Compound  System  Theory  Lattice constant a [Å]  Lattice constant c [Å]  Mean distance from the doped site to its 10 nearest neighbours [Å]  Change in volume per atom [%]
C40 CrSi2  point defect Bi_Si, 1 out of 18  r2SCAN meta-GGA  4.445  6.411  2.655  5.281